Relaxed structures from a DFT study of Cu on Zn's site at the threading mixed (a+c) dislocation in ZnO (P63mc)

They can include metastable forms and reference structures, such as a clean host or a free molecule. Learned potentials proposed many of the starting structures, and made any amorphous part.

The defect in the dipole's cell (CuO336Zn335, charge -1), relaxed in r2SCAN:
672
Lattice="19.4025 -19.5811 2.2742 19.1206 19.5811 -3.3933 0 0 10.4225" pbc="T T T"
O 21.897 9.303 -1.956
O 17.102 12.106 -2.014
O 23.553 12.132 -1.981
O 15.605 14.993 -1.979
O 20.346 12.109 -1.926
Zn 28.359 7.494 -1.758
O 18.89 14.921 -1.829
O 22.13 14.934 -1.813
Zn 13.817 10.284 -1.659
Zn 26.73 10.255 -1.6
O 17.65 17.729 -1.629
O 20.864 17.721 -1.607
Zn 15.412 7.352 -1.508
Zn 15.46 13.081 -1.473
Zn 26.89 4.742 -1.374
Zn 25.157 7.487 -1.421
Zn 17.021 10.215 -1.425
Zn 23.514 10.265 -1.38
Zn 25.181 13.064 -1.393
Zn 18.694 7.42 -1.306
Zn 21.952 7.458 -1.276
Zn 20.278 10.233 -1.325
Zn 18.709 13.025 -1.303
Zn 21.956 13.047 -1.278
Zn 17.24 15.832 -1.198
Zn 32.454 1.315 -1.107
Zn 28.916 2.079 -1.134
Zn 20.517 4.665 -1.101
Zn 23.741 4.681 -1.15
Zn 20.506 15.831 -1.128
Zn 35.704 0.9 -0.997
Zn 25.751 1.918 -0.931
Zn 19.256 18.624 -0.901
Zn 19.359 1.902 -0.815
Zn 22.559 1.9 -0.835
Zn 27.685 -0.828 -0.598
O 32.929 4.787 -0.643
Zn 21.337 -0.889 -0.482
Zn 24.536 -0.889 -0.526
O 8.449 1.941 -0.506
O 11.652 1.884 -0.521
Zn 34.577 3.727 -0.435
O 7.215 4.707 -0.277
O 31.72 -4.427 -0.152
Zn 26.59 -3.654 -0.159
Zn 13.01 0.558 -0.204
O 10.548 4.624 -0.115
O 9.026 7.479 -0.073
Zn 29.884 -3.578 -0.025
Zn 3.637 0.919 0.033
Zn 6.841 0.933 0.02
Zn 10.025 0.877 0.01
O 29.894 4.772 0.032
O 10.695 10.319 0.061
Zn 28.384 -6.43 0.181
Zn 17.04 -3.742 0.167
O 12.304 7.384 0.176
O 28.273 7.536 0.208
Zn 5.578 3.734 0.253
Zn 8.829 3.715 0.317
O 13.87 10.301 0.336
Zn 31.591 3.94 0.414
O 13.954 4.403 0.363
Zn 7.361 6.544 0.446
O 26.666 10.299 0.368
Zn 31.625 -6.332 0.461
Zn 12.122 3.573 0.526
O 15.471 7.359 0.491
O 25.121 7.492 0.547
O 15.509 13.114 0.516
O 33.839 -1.731 0.615
O 26.854 4.717 0.592
Zn 10.592 6.471 0.613
Zn 29.95 6.624 0.628
O 17.056 10.232 0.563
O 23.484 10.289 0.593
O 25.125 13.118 0.581
Zn 15.588 -6.579 0.706
O 12.348 -4.73 0.657
O 18.718 7.407 0.68
O 21.948 7.451 0.7
O 20.281 10.247 0.655
O 18.722 13.058 0.681
O 21.933 13.085 0.7
O 10.745 -7.488 0.82
Zn 33.328 -3.641 0.842
O 17.247 4.548 0.784
O 23.74 4.653 0.825
Zn 12.23 9.285 0.801
Zn 28.338 9.382 0.829
O 17.267 15.888 0.792
O 32.524 1.397 0.903
O 28.947 1.971 0.864
O 20.53 4.624 0.884
Zn 13.823 6.328 0.945
O 20.493 15.885 0.855
Zn 14.014 -9.354 0.962
O 35.721 1.01 0.99
Zn 13.8 12.203 0.958
Zn 14.052 -3.934 1.065
O 30.614 -0.576 1.105
O 22.58 1.848 1.148
O 25.774 1.865 1.05
Zn 28.503 3.841 1.13
Zn 26.781 6.6 1.086
Zn 15.399 9.267 1.075
Zn 25.125 9.355 1.138
O 19.237 18.689 1.077
O 7.59 -7.462 1.2
Zn 12.427 -6.595 1.24
O 9.297 -4.687 1.227
O 16.168 1.718 1.195
O 19.376 1.829 1.171
Zn 17.064 12.109 1.205
Zn 15.554 14.959 1.235
Zn 17.076 6.472 1.26
Zn 23.583 6.543 1.324
Zn 18.655 9.301 1.254
Zn 21.909 9.329 1.279
Zn 20.331 12.108 1.305
Zn 23.563 12.135 1.258
Zn 10.82 -9.345 1.417
O 27.681 -0.903 1.359
Zn 35.479 -0.923 1.376
Zn 15.581 3.625 1.366
Zn 20.347 6.526 1.379
Zn 18.864 14.894 1.395
Zn 22.114 14.912 1.419
O 6.196 -4.631 1.482
O 11.331 -1.95 1.532
O 21.351 -0.963 1.502
O 24.554 -0.954 1.455
Zn 32.498 -0.614 1.464
Zn 25.373 3.748 1.464
O 34.512 3.869 1.529
O 14.928 -1.375 1.572
O 18.129 -1.023 1.572
Zn 18.901 3.725 1.561
Zn 22.164 3.737 1.579
Zn 17.629 17.67 1.603
Zn 20.84 17.682 1.622
Zn 9.252 -6.575 1.72
O 8.162 -1.822 1.669
Zn 27.449 1.017 1.731
Zn 30.662 1.457 1.705
Zn 10.947 -3.84 1.781
O 23.371 -3.751 1.794
O 26.648 -3.734 1.835
O 4.956 -1.829 1.758
O 12.967 0.585 1.751
Zn 24.216 0.954 1.848
Zn 34.157 1.952 1.788
O 20.148 -3.759 1.879
Zn 17.826 0.904 1.938
Zn 21.001 0.945 1.902
O 20.126 -14.891 2.046
O 23.348 -14.881 1.969
O 25.157 -6.528 2.021
O 29.991 -3.661 1.975
Zn 29.373 -1.719 2.038
O 3.659 0.964 2.015
O 6.868 0.985 2
O 10.043 0.952 1.983
O 21.896 -12.113 2.131
O 25.145 -12.091 2.098
O 23.572 -9.32 2.119
O 21.912 -6.544 2.052
O 16.977 -3.88 2.128
Zn 7.819 -3.713 2.102
Zn 14.852 0.634 2.12
O 20.343 -9.342 2.232
O 26.836 -9.289 2.159
O 18.702 -6.588 2.249
O 28.431 -6.452 2.167
Zn 4.62 -3.717 2.237
Zn 22.979 -1.848 2.214
Zn 26.185 -1.825 2.205
O 5.602 3.781 2.238
Zn 19.823 -18.692 2.34
O 16.964 -14.841 2.254
O 18.687 -12.097 2.309
Zn 19.778 -1.857 2.286
O 31.377 3.671 2.274
O 8.87 3.78 2.307
Zn 16.592 -1.97 2.39
Zn 13.053 -1.457 2.355
Zn 9.824 -0.974 2.358
Zn 6.579 -0.919 2.438
O 7.383 6.58 2.429
O 17.122 -9.326 2.51
O 31.686 -6.338 2.462
Zn 21.788 -4.64 2.542
Zn 25.02 -4.614 2.508
Zn 3.35 -0.934 2.48
O 12.204 3.673 2.53
Zn 21.756 -15.88 2.553
Zn 33.036 4.641 2.607
O 10.633 6.502 2.601
O 29.858 6.532 2.595
Zn 18.567 -15.909 2.67
Zn 23.533 -13.054 2.692
O 15.492 -12.069 2.651
Zn 25.207 -10.225 2.75
Zn 23.553 -7.433 2.694
Zn 26.795 -7.385 2.734
O 15.498 -6.543 2.671
Zn 18.645 -4.689 2.728
Zn 28.335 -4.502 2.653
Zn 11.727 1.74 2.698
Zn 2.051 1.854 2.735
Zn 5.267 1.884 2.711
Zn 8.483 1.874 2.725
Zn 20.32 -13.081 2.792
Zn 21.987 -10.263 2.793
Zn 28.441 -10.22 2.847
Zn 20.361 -7.47 2.816
O 33.411 -3.572 2.845
O 12.274 9.278 2.796
O 28.264 9.321 2.796
O 13.926 -9.301 2.928
Zn 30.035 -7.347 2.922
O 13.854 -3.668 2.917
Zn 7.229 4.678 2.947
O 13.878 6.32 2.948
Zn 17.145 -13.057 3.044
Zn 18.784 -10.262 2.987
Zn 31.589 -4.401 3.03
O 13.865 12.18 2.956
O 12.32 -12.041 3.126
Zn 17.175 -7.466 3.113
O 28.363 3.693 3.102
Zn 10.528 4.582 3.095
O 26.702 6.521 3.055
Zn 9.003 7.477 3.145
O 15.445 9.24 3.07
O 25.082 9.318 3.108
O 12.337 -6.505 3.208
Zn 15.515 -4.656 3.218
O 17.111 6.429 3.25
O 18.676 9.278 3.238
O 17.103 12.105 3.196
O 23.554 12.13 3.23
O 15.606 14.988 3.234
Zn 15.6 -10.244 3.34
O 35.474 -0.851 3.348
Zn 30.055 4.692 3.273
O 23.539 6.487 3.299
O 21.898 9.303 3.256
Zn 10.655 10.334 3.28
O 20.346 12.109 3.286
O 10.735 -9.276 3.385
O 32.455 -0.583 3.422
O 15.644 3.544 3.373
O 25.286 3.66 3.437
O 20.341 6.48 3.359
Zn 12.24 7.376 3.384
O 18.89 14.92 3.383
O 22.131 14.932 3.398
Zn 13.997 -12.993 3.5
Zn 13.84 4.402 3.543
Zn 28.369 7.478 3.453
Zn 13.817 10.286 3.55
Zn 14.011 -7.463 3.576
O 18.905 3.657 3.551
O 22.122 3.666 3.561
Zn 26.735 10.248 3.61
O 17.66 17.727 3.587
O 20.869 17.719 3.604
O 9.166 -6.499 3.688
O 10.809 -3.703 3.745
O 27.324 0.911 3.72
O 30.561 1.246 3.666
Zn 15.412 7.352 3.702
Zn 15.458 13.08 3.738
Zn 12.413 -10.212 3.786
Zn 33.816 -1.848 3.845
O 24.128 0.867 3.83
O 34.166 2.078 3.774
Zn 26.9 4.73 3.833
Zn 25.163 7.482 3.79
Zn 17.02 10.214 3.786
Zn 23.518 10.262 3.831
Zn 25.183 13.06 3.818
Zn 12.516 -4.673 3.906
O 17.781 0.83 3.915
O 20.946 0.865 3.882
Zn 18.694 7.42 3.905
Zn 21.954 7.458 3.935
Zn 20.278 10.233 3.886
Zn 18.708 13.024 3.908
Zn 21.957 13.045 3.933
O 29.195 -1.849 3.965
Zn 17.211 4.603 3.992
Zn 17.236 15.833 4.01
Zn 10.843 -7.448 4.066
O 7.734 -3.633 4.074
O 14.773 0.578 4.08
Zn 28.878 2.066 4.128
Zn 20.517 4.666 4.11
Zn 23.741 4.682 4.063
Zn 20.506 15.83 4.082
O 4.572 -3.656 4.215
O 22.917 -1.924 4.193
O 26.107 -1.915 4.181
Zn 35.704 0.908 4.205
Zn 32.475 1.263 4.235
O 19.838 -18.632 4.323
O 19.721 -1.934 4.264
O 12.966 -1.324 4.319
O 9.736 -0.883 4.345
Zn 30.664 -0.642 4.318
Zn 25.743 1.919 4.284
Zn 19.262 18.624 4.31
Zn 7.634 -7.454 4.446
O 16.591 -2.1 4.368
O 6.513 -0.846 4.419
Zn 16.153 1.854 4.405
Zn 19.357 1.903 4.396
Zn 22.555 1.903 4.377
O 21.766 -15.83 4.533
Zn 9.33 -4.717 4.475
O 21.728 -4.686 4.517
O 24.993 -4.658 4.491
O 3.308 -0.871 4.46
O 18.558 -15.834 4.647
Zn 27.694 -0.821 4.633
O 32.856 4.75 4.569
O 23.537 -13.017 4.671
O 25.214 -10.207 4.73
O 23.531 -7.442 4.672
O 26.818 -7.389 4.72
O 18.548 -4.752 4.695
Zn 6.193 -4.654 4.722
O 28.379 -4.537 4.65
Zn 21.334 -0.89 4.73
Zn 24.525 -0.881 4.689
O 2.013 1.911 4.714
O 5.229 1.938 4.691
O 8.449 1.939 4.705
O 11.652 1.883 4.69
O 20.303 -13.038 4.767
O 21.964 -10.244 4.767
O 28.471 -10.211 4.836
O 20.302 -7.482 4.786
Zn 11.252 -2.073 4.774
Zn 14.897 -1.298 4.805
Zn 18.115 -0.912 4.795
Zn 34.552 3.747 4.763
O 30.093 -7.364 4.92
Zn 8.126 -1.875 4.9
O 7.214 4.704 4.934
O 17.099 -13.005 5.012
O 18.734 -10.249 4.956
Zn 23.365 -3.682 5.015
Zn 26.638 -3.656 5.029
Zn 4.929 -1.867 4.988
Zn 13.011 0.558 5.007
Zn 18.244 -17.738 5.081
O 17.083 -7.506 5.081
O 31.733 -4.433 5.053
Zn 20.156 -3.678 5.109
O 10.548 4.621 5.096
O 9.025 7.471 5.138
Zn 23.384 -14.912 5.201
O 15.357 -4.771 5.172
Zn 3.635 0.919 5.244
Zn 6.841 0.933 5.231
Zn 10.025 0.877 5.221
O 29.853 4.785 5.233
Zn 20.184 -14.933 5.284
Zn 25.155 -12.089 5.325
O 15.517 -10.267 5.306
Zn 21.928 -6.488 5.287
Zn 25.156 -6.47 5.254
Zn 30.004 -3.391 5.296
O 10.696 10.303 5.276
Zn 21.935 -12.117 5.368
Zn 23.588 -9.29 5.352
Zn 26.828 -9.254 5.379
Zn 28.419 -6.377 5.368
Zn 17.041 -3.745 5.378
O 12.305 7.377 5.387
O 28.264 7.54 5.417
Zn 17.055 -14.903 5.501
O 13.894 -13.042 5.465
Zn 20.385 -9.317 5.473
O 13.904 -7.515 5.541
Zn 18.745 -6.536 5.494
Zn 5.576 3.733 5.464
Zn 8.828 3.714 5.527
O 13.876 10.286 5.546
Zn 18.756 -12.116 5.551
Zn 31.509 3.872 5.642
O 13.955 4.4 5.574
O 26.663 10.301 5.578
Zn 31.625 -6.324 5.673
Zn 12.123 3.571 5.737
Zn 7.359 6.541 5.656
O 15.473 7.353 5.702
O 15.514 13.104 5.729
O 12.322 -10.261 5.752
Zn 17.19 -9.345 5.754
O 33.871 -1.741 5.828
O 26.839 4.717 5.799
Zn 10.592 6.467 5.824
Zn 29.941 6.625 5.844
O 25.117 7.493 5.758
O 17.059 10.228 5.775
O 23.484 10.289 5.804
O 25.124 13.118 5.792
Zn 15.578 -12.134 5.897
Zn 15.588 -6.584 5.918
O 12.347 -4.734 5.868
O 18.72 7.404 5.892
O 21.949 7.448 5.912
O 20.282 10.246 5.866
O 18.725 13.056 5.892
O 21.934 13.085 5.911
O 10.745 -7.493 6.031
Zn 33.319 -3.627 6.046
O 17.248 4.546 5.995
O 23.74 4.647 6.038
Zn 12.233 9.276 6.011
Zn 28.335 9.383 6.039
O 17.269 15.885 6.002
O 30.803 -1.504 6.059
O 28.919 1.969 6.096
O 20.531 4.622 6.096
O 20.494 15.885 6.066
Zn 14.01 -9.359 6.173
O 35.748 1.005 6.19
O 32.573 1.206 6.222
Zn 13.824 6.324 6.156
Zn 13.812 12.183 6.17
Zn 14.052 -3.942 6.274
O 25.789 1.848 6.268
Zn 26.777 6.599 6.296
Zn 15.405 9.259 6.287
Zn 25.125 9.355 6.349
O 19.235 18.689 6.29
Zn 12.417 -12.113 6.372
O 7.592 -7.468 6.412
O 9.297 -4.689 6.439
O 16.169 1.717 6.407
O 19.378 1.828 6.383
O 22.585 1.845 6.361
Zn 28.485 3.846 6.356
Zn 17.07 12.104 6.416
Zn 15.56 14.951 6.439
Zn 12.426 -6.599 6.452
Zn 17.078 6.469 6.472
Zn 23.584 6.539 6.535
Zn 18.658 9.298 6.466
Zn 21.91 9.327 6.49
Zn 20.334 12.107 6.516
Zn 23.564 12.135 6.468
Zn 10.821 -9.35 6.63
O 27.778 -0.942 6.621
Zn 35.478 -0.921 6.583
Zn 15.581 3.624 6.578
Zn 20.348 6.524 6.59
Zn 18.866 14.893 6.605
Zn 22.115 14.912 6.63
O 6.197 -4.634 6.694
O 11.332 -1.952 6.744
O 21.356 -0.964 6.714
O 24.57 -0.957 6.671
Zn 32.406 -0.722 6.742
Cu 30.746 1.715 6.651
Zn 25.372 3.735 6.674
O 34.526 3.863 6.72
O 14.93 -1.373 6.784
O 18.131 -1.023 6.784
Zn 18.901 3.724 6.772
Zn 22.164 3.734 6.791
Zn 17.624 17.67 6.806
Zn 20.839 17.682 6.832
Zn 9.253 -6.577 6.931
O 8.164 -1.824 6.881
Zn 10.948 -3.842 6.992
O 23.365 -3.752 7.001
O 26.63 -3.758 7.027
O 4.959 -1.831 6.969
O 12.967 0.584 6.963
Zn 27.466 0.987 6.963
Zn 34.198 1.943 6.995
O 18.207 -17.667 7.058
O 20.144 -3.76 7.088
Zn 17.827 0.904 7.149
Zn 21.003 0.944 7.113
Zn 24.221 0.952 7.063
O 23.345 -14.884 7.179
O 25.149 -6.536 7.235
O 3.663 0.963 7.226
O 6.87 0.984 7.211
O 10.044 0.951 7.194
O 20.12 -14.892 7.257
O 21.892 -12.115 7.341
O 25.14 -12.101 7.307
O 23.567 -9.325 7.329
O 21.907 -6.545 7.263
O 16.975 -3.881 7.34
O 29.952 -3.816 7.318
Zn 7.82 -3.714 7.313
Zn 14.853 0.634 7.331
O 20.339 -9.343 7.443
O 26.826 -9.316 7.364
O 28.411 -6.529 7.354
Zn 4.622 -3.719 7.448
Zn 22.987 -1.849 7.425
Zn 26.202 -1.843 7.383
Zn 29.411 -1.833 7.372
O 5.604 3.78 7.449
Zn 19.82 -18.69 7.549
O 16.953 -14.839 7.468
O 18.681 -12.098 7.52
O 18.698 -6.591 7.461
Zn 19.781 -1.857 7.497
O 8.872 3.779 7.518
O 31.439 3.798 7.538
Zn 16.593 -1.97 7.601
Zn 13.055 -1.461 7.566
Zn 9.826 -0.975 7.569
Zn 6.58 -0.92 7.649
O 7.383 6.578 7.64
O 17.114 -9.332 7.722
O 31.698 -6.378 7.675
Zn 25.003 -4.621 7.718
Zn 3.353 -0.935 7.691
O 12.205 3.672 7.741
Zn 21.751 -15.88 7.763
Zn 21.783 -4.641 7.752
Zn 28.26 -4.606 7.839
Zn 33.099 4.701 7.807
O 10.634 6.501 7.813
O 29.853 6.566 7.809
Zn 18.558 -15.906 7.883
Zn 23.528 -13.059 7.903
O 15.473 -12.085 7.863
Zn 23.544 -7.439 7.905
Zn 26.774 -7.421 7.942
O 15.495 -6.544 7.883
Zn 18.643 -4.691 7.938
Zn 11.728 1.739 7.909
Zn 2.057 1.854 7.947
Zn 5.27 1.883 7.923
Zn 8.484 1.873 7.936
Zn 20.315 -13.081 8.002
Zn 21.982 -10.266 8.003
Zn 25.197 -10.238 7.96
Zn 20.357 -7.471 8.027
O 12.275 9.278 8.008
O 28.259 9.335 8.006
Zn 28.438 -10.228 8.057
O 13.921 -9.304 8.139
Zn 30.034 -7.359 8.129
O 13.852 -3.667 8.125
O 33.412 -3.59 8.059
Zn 18.78 -10.263 8.198
Zn 31.604 -4.44 8.242
Zn 7.231 4.676 8.158
O 13.879 6.321 8.16
O 13.864 12.181 8.171
Zn 17.138 -13.054 8.258
O 12.306 -12.041 8.335
Zn 17.171 -7.471 8.323
O 28.364 3.727 8.32
Zn 10.529 4.581 8.306
O 26.697 6.53 8.266
O 15.445 9.241 8.283
O 25.08 9.322 8.319
O 12.336 -6.505 8.42
Zn 15.513 -4.657 8.429
Zn 9.004 7.473 8.356
Zn 15.59 -10.256 8.546
Zn 30.055 4.726 8.492
O 17.111 6.429 8.462
O 23.537 6.486 8.511
O 18.676 9.278 8.45
Zn 10.654 10.329 8.487
O 10.734 -9.276 8.597
O 35.459 -0.856 8.564
O 15.644 3.544 8.585
O 25.288 3.659 8.648
O 20.341 6.479 8.571
Zn 12.24 7.376 8.596
Zn 13.969 -13.021 8.697
O 32.394 -0.628 8.689
Zn 14.009 -7.467 8.788
O 30.573 1.29 8.794
O 18.905 3.656 8.763
O 22.122 3.663 8.772
Zn 13.84 4.402 8.754
O 9.166 -6.499 8.899
O 27.341 0.911 8.938
Zn 12.41 -10.216 9.001
O 10.809 -3.703 8.956
Zn 33.804 -1.859 9.037
O 24.135 0.864 9.043
O 34.193 2.08 8.968
Zn 12.516 -4.673 9.117
O 17.782 0.831 9.126
O 20.948 0.866 9.092
Zn 17.212 4.603 9.204
Zn 10.842 -7.448 9.277
O 7.734 -3.633 9.285
O 29.287 -1.9 9.332
O 14.772 0.579 9.292
O 4.572 -3.656 9.426
O 22.92 -1.923 9.403
O 26.114 -1.929 9.362
O 19.847 -18.634 9.532
O 19.721 -1.932 9.475
O 12.966 -1.323 9.53
O 16.592 -2.098 9.578
O 9.736 -0.882 9.556
O 6.512 -0.845 9.631
Zn 30.615 -0.521 9.578
Zn 16.153 1.854 9.616
O 21.77 -15.831 9.744
Zn 7.633 -7.454 9.657
Zn 9.33 -4.717 9.686
O 21.719 -4.687 9.727
O 24.968 -4.665 9.703
O 3.307 -0.871 9.672
O 28.272 -4.614 9.841
O 18.568 -15.836 9.858
O 23.536 -13.021 9.882
O 25.206 -10.218 9.942
O 23.522 -7.448 9.883
O 26.794 -7.418 9.931
Zn 6.193 -4.653 9.933
O 18.545 -4.749 9.905
O 2.014 1.911 9.926
O 5.23 1.94 9.903
O 20.305 -13.038 9.976
O 21.962 -10.247 9.978
O 28.468 -10.214 10.047
O 20.299 -7.482 9.997
Zn 11.252 -2.073 9.985
Zn 14.897 -1.296 10.015
Zn 18.116 -0.911 10.006
O 30.082 -7.362 10.135
Zn 8.126 -1.874 10.111
O 17.107 -13.005 10.224
O 18.736 -10.247 10.167
Zn 23.349 -3.681 10.232
Zn 4.928 -1.867 10.199
Zn 18.258 -17.739 10.296
O 17.085 -7.498 10.29
Zn 20.151 -3.675 10.322
Zn 23.386 -14.914 10.413
O 15.355 -4.766 10.384
Zn 20.191 -14.932 10.496
Zn 25.153 -12.097 10.539
O 15.525 -10.248 10.512
Zn 21.924 -6.488 10.499
Zn 25.144 -6.476 10.462
Zn 21.937 -12.118 10.58
Zn 23.585 -9.293 10.564
Zn 26.819 -9.276 10.596
Zn 17.066 -14.905 10.709
O 13.917 -12.993 10.661
Zn 20.386 -9.317 10.685
Zn 18.746 -6.531 10.705
Zn 18.763 -12.115 10.763
O 13.904 -7.51 10.752
O 12.325 -10.252 10.966
Zn 17.198 -9.334 10.965
Zn 15.598 -12.11 11.105
Zn 12.425 -12.107 11.582
O 18.209 -17.672 12.275
